First-principles data

Q: What does DD-PBE0 on HSE06 geometries give for the Tc_C defect in cubic diamond (C) (charge 0, spin 1/2, about D2d symmetry, nucleus: Tc with 12 C at 1.83 to 2.59 Å, part of the defect and with the most spin)?
A: The net spin on the atom (in its Voronoi cell) is 0.769 electrons.

Q: What does LAK on r2SCAN geometries give for a Zn atom (bonded to 4 O; 3.23 Å from the defect) at an O vacancy with one H 2.4 Å away (charge -1; as H on metal; the missing O was bonded to 1 Ga and 2 Zn; the metals nearest to the vacant site are Ga at 1.4 Å, Zn at 1.6 Å, Zn at 1.7 Å, Ga at 3.3 Å and Ga at 3.4 Å) in amorphous GaZnO_x (Ga/Zn = 1/1) (remark: such values missed their lab check; a learned potential made the glass; metals trap two of the electrons)?
A: The quadrupole coupling C_Q of ⁶⁷Zn is 19.1 MHz.

Q: What does DFT (PBEsol) give for Mn substituting for Si at the coincidence interface of tetragonal WSi2(110) with Ti-terminated TiN(111) (one solute atom per 0.71 nm², matched at 4:9 surface cells, rotated by 0.2°, TiN strained by 1.2% and 0.4%) (remark: the same calculation in r2SCAN missed its lab check; an idealized interface, with no sites tried inside the TiN; the conductor would break within itself first)?
A: The Rice-Wang change in the work of separation per solute atom (negative if embrittling) (solute on the WSi2 fracture surface) is -0.95 eV.

Task: estimate the rev-vdW-DF2 result for Co_6 on β-Si3N4(10-10) (4.5 NH2 nm⁻² and 4.5 NH nm⁻²) (lowest form found, unreacted with the surface) (remark: the same calculation in r2SCAN+rVV10 missed its lab check; an atom lies within the surface).
Answer: energy per atom relative to the bulk metal 1.92 eV, binding energy per atom against free atoms (positive if bound) 3.25 eV, energy to split into adsorbed clusters of 4 and 2 atoms 3.28 eV and energy to split into adsorbed clusters of 3 and 3 atoms 3.57 eV

Task: estimate the rev-vdW-DF2 result for the band of the C-H stretch of CH2 bonded to two C (the higher in wavenumber of 2 such; one mode per cell) at the reacting site after the step Ru(chd)(CO)3 → Ru(chd)(CO)2* + CO (chd = 1,3-cyclohexadiene) on hydroxylated α-Al2O3(0001), with 15.3 bridging OH per nm² (1.4 nm² cell) (remark: not checked against measurements; the product may have lower forms).
Answer: infrared intensity (per cell, field normal to the surface) 1.6 km/mol

Q: What does DFT (r2SCAN) give for the Σ5 (210)[001] symmetric tilt grain boundary in L12 Al3Sc (pulled along its normal at 0 K with the lateral lattice held, 56-site bicrystal 4.1 Å across at its narrowest with boundaries 13 Å apart, 450 eV cutoff) (remark: not checked against measurements; usually a few % past an instability)?
A: The ideal tensile strength (the highest normal stress) is 12.9 GPa.

Q: What does HSE06 on r2SCAN+rVV10 geometries give for (Y, V)-codoped t-HfO2 (P42/nmc) with dopants on 6.25% and 6.25% of cation sites, respectively (stress-free, one quasi-random Hf28Y2V2O64 cell) (remark: the same calculation in r2SCAN+rVV10 missed its lab check; the tetragonal cell is distorted, and is tetragonal only on average)?
A: The energy relative to the polar Pca21 phase is -19.2 meV per formula unit.

Task: estimate the hybrid DFT (HSE06) result for a nearest-neighbor C_O–La_Zr pair in ordered Hf0.5Zr0.5O2 in Pc, no. 7 (an ordered alloy, in its lowest form at each charge) (remark: the supercell may bias an open shell's anisotropy; its two charges lie on unlike sites or axes; not checked against measurements).
Answer: transition level above the valence band top at a hydrostatic volume change of -1.5% (+1/0) 3.173 eV, transition level above the valence band top at a hydrostatic volume change of +1.5% (+1/0) 3.223 eV, transition level above the valence band top at -2% biaxial strain in the (001) plane (+1/0) 2.869 eV and transition level above the valence band top at -1% strain under uniaxial stress along [100] (+1/0) 3.033 eV

Q: What does PBEsol on r2SCAN+rVV10 geometries give for a free-standing (101) film of 6 cation layers cut from tetragonal (P42/nmc) ZrO2 (indexed on a 3.6 × 3.6 × 5.2 Å cell, 1×2 cell, bare, doped with 2 Al for Zr and 1 O vacancy per 91 Å² cell, dopants in the second cation layer) (remark: not checked against measurements; includes a move of the O vacancy to the surface)?
A: The solution energy (taking up corundum and giving off monoclinic ZrO2) is 0.433 eV per Al and the change on doping in the vacuum-level step (face near the dopants minus far face) is -0.49 eV.

Q: What does binary-encounter-Bethe (BEB) theory on G0W0 levels//ωB97X-D3(BJ) give for gaseous AsH2(NHtBu) (name: (tert-butylamino)arsine) (remark: not checked against measurements)?
A: The total electron-impact ionization cross section at 70 eV is 19.2 Å², the total electron-impact ionization cross section at 100 eV is 18.4 Å², the total electron-impact ionization cross section at 200 eV is 14.3 Å², the total electron-impact ionization cross section at 500 eV is 8.22 Å² and the total electron-impact ionization cross section at 1000 eV is 4.94 Å².

Q: What does PBEsol ΔSCF on HSE06 geometries give for an O atom (bonded to 2 Ga at 1.85 to 1.86 Å and 1 In at 2.20 Å; 2.5 Å from the defect's centre; 2.4 Å into the amorphous InGaZnO4 from the interface) at an O vacancy with 2 N in place of 2 O beside it (charge +2; 1.1 Å into the amorphous InGaZnO4 from the interface) in a stack of amorphous SiO2 film on amorphous InGaZnO4 (remark: atoms' shifts narrowly missed their lab check; one small model of the interface; includes a wider rearrangement of the stack; an unsure alignment)?
A: The core-level O 1s binding-energy shift (relative to the same atom without the defect) is 0.63 eV, the initial-state part of the O 1s shift (relative to the same atom without the defect) is 0.56 eV and the final-state (screening) part of the O 1s shift (relative to the same atom without the defect) is 0.07 eV.

Task: estimate the r2SCAN with semicore states result for a Ga atom (bonded to 5 O at 1.88 to 2.10 Å) (the higher in coupling of 2 such) in amorphous InGaZnO_x (In/Ga/Zn molar ratio 2/1/1) (defect-free, quenched sample 8) (remark: such values missed their lab check; a learned potential made the glass).
Answer: quadrupole coupling C_Q of ⁷¹Ga -18.1 MHz